DFT results

compound & symmetry & functional & lowest zone-centre optic mode frequency (negative when imaginary) [cm⁻¹] \\
\hline
Ru2CoNiAl4 & R-3m, rhombohedral & PET-OMat-S (machine-learned potential) & 139.7 \\